Computed values

Calculations on a TlAs(110) slab (F-43m) (6.7 Å thick film) with DFT (PBEsol) yield an electron affinity of 4.40 eV. With DFT (PBE), we obtain for a sheet of AlGaSeS an electron affinity of 3.83 eV.